Computed values

| crystal | space group | theory | remark | result |
|---|---|---|---|---|
| RuAg₂Br₄F₂ | C2/m, no. 12 | r2SCAN+rVV10 shifted to the HSE06 gap | - | calculated absorption edge offset above E_g 0.05 eV; energy at which direct absorption first reaches 10 per micrometre 2.36 eV; α at 589 nm (direct transitions only) 0.61 per μm; theoretical maximum power conversion efficiency of a 0.5 μm thick solar cell from direct absorption 20.0 % |
| In₂ZnTe₄ | P-42m, no. 111 | r2SCAN shifted to the HSE06 gap with spin–orbit coupling | - | calculated absorption edge offset above E_g 0.15 eV; energy at which direct absorption first reaches 10 per micrometre 2.32 eV; α at 589 nm (direct transitions only) 6.0 per μm; theoretical maximum power conversion efficiency of a 0.5 μm thick solar cell from direct absorption 28.3 % |
| Na₈As₂S | C2/m, no. 12 | r2SCAN shifted to the HSE06 gap | - | calculated absorption edge offset above E_g 0.32 eV; energy at which direct absorption first reaches 10 per micrometre 2.29 eV; α at 589 nm (direct transitions only) 8.4 per μm; theoretical maximum power conversion efficiency of a 0.5 μm thick solar cell from direct absorption 22.4 % |
| BiSr₃As | Pmmn, no. 59 | r2SCAN+rVV10 shifted to the HSE06 gap | - | calculated absorption edge offset above E_g 0.16 eV; energy at which direct absorption first reaches 10 per micrometre 1.91 eV; α at 589 nm (direct transitions only) 20 per μm; theoretical maximum power conversion efficiency of a 0.5 μm thick solar cell from direct absorption 27.9 % |
| Ni₃MgLi₃O₈ | P1, no. 1 | r2SCAN+U shifted to the HSE06 gap | - | calculated absorption edge offset above E_g 0.11 eV; energy at which direct absorption first reaches 10 per micrometre 3.13 eV; α at 589 nm (direct transitions only) 0.00 per μm; theoretical maximum power conversion efficiency of a 0.5 μm thick solar cell from direct absorption 16.7 % |
| IrSc₂Sr₃O₉ | P-3m1, no. 164 | r2SCAN shifted to the HSE06 gap | - | calculated absorption edge offset above E_g 0.31 eV; energy at which direct absorption first reaches 10 per micrometre 2.05 eV; α at 589 nm (direct transitions only) 32 per μm; theoretical maximum power conversion efficiency of a 0.5 μm thick solar cell from direct absorption 21.4 % |
| SrTi₃B₄O₁₂ | C2, no. 5 | r2SCAN+U shifted to the HSE06 gap | - | calculated absorption edge offset above E_g 0.00 eV; energy at which direct absorption first reaches 10 per micrometre 1.59 eV; α at 589 nm (direct transitions only) 0.00 per μm; theoretical maximum power conversion efficiency of a 0.5 μm thick solar cell from direct absorption 11.8 % |
| V₂O₃ | P-1, no. 2 | r2SCAN+U shifted to the HSE06 gap | - | calculated absorption edge offset above E_g 0.06 eV; energy at which direct absorption first reaches 10 per micrometre 2.82 eV; α at 589 nm (direct transitions only) 0.00 per μm; theoretical maximum power conversion efficiency of a 0.5 μm thick solar cell from direct absorption 8.9 % |
| Ga27As25N2 | P1 | r2SCAN shifted to the HSE06 gap | - | calculated absorption edge offset above E_g 0.13 eV; energy at which direct absorption first reaches 10 per micrometre 2.34 eV; α at 589 nm (direct transitions only) 5.4 per μm; theoretical maximum power conversion efficiency of a 0.5 μm thick solar cell from direct absorption 25.1 % |
| CsCuInBr6 | P1 | r2SCAN+rVV10 shifted to the HSE06 gap | - | calculated absorption edge offset above E_g 0.03 eV; energy at which direct absorption first reaches 10 per micrometre 2.35 eV; α at 589 nm (direct transitions only) 8.4 per μm; theoretical maximum power conversion efficiency of a 0.5 μm thick solar cell from direct absorption 22.6 % |
| MnFeP₂O₈ | P2₁/m, no. 11 | r2SCAN+U shifted to the HSE06 gap | - | calculated absorption edge offset above E_g 0.00 eV; energy at which direct absorption first reaches 10 per micrometre 3.74 eV; α at 589 nm (direct transitions only) 0.00 per μm; theoretical maximum power conversion efficiency of a 0.5 μm thick solar cell from direct absorption 8.2 % |
| TlPuS2 | R-3m | r2SCAN+rVV10 shifted to the HSE06 gap | - | calculated absorption edge offset above E_g 0.64 eV; energy at which direct absorption first reaches 10 per micrometre 2.81 eV; α at 589 nm (direct transitions only) 0.00 per μm; theoretical maximum power conversion efficiency of a 0.5 μm thick solar cell from direct absorption 7.3 % |
| BiInTe | Pnma | r2SCAN+rVV10 shifted to the HSE06 gap | - | calculated absorption edge offset above E_g 0.08 eV; energy at which direct absorption first reaches 10 per micrometre 1.70 eV; α at 589 nm (direct transitions only) 26 per μm; theoretical maximum power conversion efficiency of a 0.5 μm thick solar cell from direct absorption 28.3 % |
| C₁₇H₁₃NO₅ | P-1, no. 2 | r2SCAN+rVV10 shifted to the HSE06 gap | - | calculated absorption edge offset above E_g 0.07 eV; energy at which direct absorption first reaches 10 per micrometre 3.00 eV; α at 589 nm (direct transitions only) 0.00 per μm; theoretical maximum power conversion efficiency of a 0.5 μm thick solar cell from direct absorption 4.9 % |
| C₁₄H₁₅BrClN₃O₃ | P-1, no. 2 | r2SCAN+rVV10 shifted to the HSE06 gap | - | calculated absorption edge offset above E_g 0.04 eV; energy at which direct absorption first reaches 10 per micrometre 1.86 eV; theoretical maximum power conversion efficiency of a 0.5 μm thick solar cell from direct absorption 25.0 % |
| AgSe₂Cl | P2₁/c, no. 14 | r2SCAN+rVV10 shifted to the HSE06 gap | - | calculated absorption edge offset above E_g 0.17 eV; energy at which direct absorption first reaches 10 per micrometre 2.75 eV; α at 589 nm (direct transitions only) 0.00 per μm; theoretical maximum power conversion efficiency of a 0.5 μm thick solar cell from direct absorption 13.0 % |
| RbPt2S3 | R-3m | r2SCAN shifted to the HSE06 gap | - | calculated absorption edge offset above E_g 0.04 eV; energy at which direct absorption first reaches 10 per micrometre 2.55 eV; α at 589 nm (direct transitions only) 0.00 per μm; theoretical maximum power conversion efficiency of a 0.5 μm thick solar cell from direct absorption 17.9 % |
| AlAcNa₂H₈ | P2/m, no. 10 | r2SCAN shifted to the HSE06 gap | - | calculated absorption edge offset above E_g 1.43 eV; energy at which direct absorption first reaches 10 per micrometre 4.35 eV; α at 589 nm (direct transitions only) 0.00 per μm; theoretical maximum power conversion efficiency of a 0.5 μm thick solar cell from direct absorption 4.5 % |
| Na2BiCuF8 | P-1 | r2SCAN shifted to the HSE06 gap | - | calculated absorption edge offset above E_g 0.18 eV; energy at which direct absorption first reaches 10 per micrometre 1.52 eV; α at 589 nm (direct transitions only) 6.4 per μm; theoretical maximum power conversion efficiency of a 0.5 μm thick solar cell from direct absorption 21.2 % |
| KFeCr₂O₉ | P2₁/m, no. 11 | r2SCAN+U shifted to the HSE06 gap | - | calculated absorption edge offset above E_g 0.53 eV; energy at which direct absorption first reaches 10 per micrometre 2.40 eV; α at 589 nm (direct transitions only) 3.7 per μm; theoretical maximum power conversion efficiency of a 0.5 μm thick solar cell from direct absorption 19.5 % |
| Ag₂CO₃ | P31c, no. 159 | r2SCAN shifted to the HSE06 gap | - | calculated absorption edge offset above E_g 0.59 eV; energy at which direct absorption first reaches 10 per micrometre 4.31 eV; α at 589 nm (direct transitions only) 0.00 per μm; theoretical maximum power conversion efficiency of a 0.5 μm thick solar cell from direct absorption 5.0 % |
| ordered AlSb₀.₅As₀.₅ | P-4m2, no. 115 | r2SCAN+rVV10 shifted to the HSE06 gap | - | calculated absorption edge offset above E_g 0.38 eV; energy at which direct absorption first reaches 10 per micrometre 3.02 eV; α at 589 nm (direct transitions only) 1.2 per μm; theoretical maximum power conversion efficiency of a 0.5 μm thick solar cell from direct absorption 21.2 % |
| K7Fe5S10 | C2/c | r2SCAN+rVV10 shifted to the HSE06 gap | - | calculated absorption edge offset above E_g 0.01 eV; energy at which direct absorption first reaches 10 per micrometre 2.97 eV; α at 589 nm (direct transitions only) 0.00 per μm; theoretical maximum power conversion efficiency of a 0.5 μm thick solar cell from direct absorption 12.3 % |
| C₁₆H₁₂FeO₂Se | P-1, no. 2 | r2SCAN+rVV10 shifted to the HSE06 gap | - | calculated absorption edge offset above E_g 0.03 eV; energy at which direct absorption first reaches 10 per micrometre 3.84 eV; α at 589 nm (direct transitions only) 0.00 per μm; theoretical maximum power conversion efficiency of a 0.5 μm thick solar cell from direct absorption 6.2 % |
| Cu₂Lu₂O₂SeS | P4mm, no. 99 | r2SCAN shifted to the HSE06 gap | - | calculated absorption edge offset above E_g 0.05 eV; energy at which direct absorption first reaches 10 per micrometre 3.62 eV; α at 589 nm (direct transitions only) 0.00 per μm; theoretical maximum power conversion efficiency of a 0.5 μm thick solar cell from direct absorption 13.7 % |
| PtNa₂KO₂ | Pnnm, no. 58 | r2SCAN shifted to the HSE06 gap | - | calculated absorption edge offset above E_g 0.04 eV; energy at which direct absorption first reaches 10 per micrometre 3.97 eV; α at 589 nm (direct transitions only) 1.5 per μm; theoretical maximum power conversion efficiency of a 0.5 μm thick solar cell from direct absorption 14.9 % |
| InTmBa₂Se₅ | Cmc2₁, no. 36 | r2SCAN+rVV10 shifted to the HSE06 gap | 4f levels left out | calculated absorption edge offset above E_g 0.12 eV; energy at which direct absorption first reaches 10 per micrometre 3.48 eV; α at 589 nm (direct transitions only) 0.24 per μm; theoretical maximum power conversion efficiency of a 0.5 μm thick solar cell from direct absorption 17.4 % |
| SnCs₂IBrCl₂ | I4mm, no. 107 | r2SCAN+rVV10 shifted to the HSE06 gap | - | calculated absorption edge offset above E_g 0.00 eV; energy at which direct absorption first reaches 10 per micrometre 3.09 eV; α at 589 nm (direct transitions only) 5.6 per μm; theoretical maximum power conversion efficiency of a 0.5 μm thick solar cell from direct absorption 22.1 % |
| SnPdS₄ | P2/m, no. 10 | r2SCAN+rVV10 shifted to the HSE06 gap | - | calculated absorption edge offset above E_g 0.66 eV; energy at which direct absorption first reaches 10 per micrometre 1.91 eV; α at 589 nm (direct transitions only) 15 per μm; theoretical maximum power conversion efficiency of a 0.5 μm thick solar cell from direct absorption 16.2 % |
| Tl4Sm3DyS8 | R-3m | r2SCAN+rVV10 shifted to the HSE06 gap | 4f levels left out | calculated absorption edge offset above E_g 0.94 eV; energy at which direct absorption first reaches 10 per micrometre 3.76 eV; α at 589 nm (direct transitions only) 0.00 per μm; theoretical maximum power conversion efficiency of a 0.5 μm thick solar cell from direct absorption 2.7 % |
| Cu2GaAlS4 | I-4 | r2SCAN shifted to the HSE06 gap | - | calculated absorption edge offset above E_g 0.13 eV; energy at which direct absorption first reaches 10 per micrometre 3.56 eV; α at 589 nm (direct transitions only) 0.00 per μm; theoretical maximum power conversion efficiency of a 0.5 μm thick solar cell from direct absorption 8.3 % |
| Ni₂Sr₃O₅ | Immm, no. 71 | r2SCAN+U shifted to the HSE06 gap | - | calculated absorption edge offset above E_g 0.40 eV; energy at which direct absorption first reaches 10 per micrometre 3.50 eV; α at 589 nm (direct transitions only) 0.00 per μm; theoretical maximum power conversion efficiency of a 0.5 μm thick solar cell from direct absorption 7.4 % |